Formula	Space group	Method	Result
CuAu-type LiBi	-	GGA-PBE	electronic density of states near the Fermi level (within about 0.4 eV) 0.316 states/eV per atom
monoclinic Ga4Al2N3P3	Cm, #8	GGA-PBEsol	length of lattice vector a 12.97 Å; b lattice parameter 3.507 Å; c-axis lattice parameter 8.322 Å; conventional-cell β 105.7 deg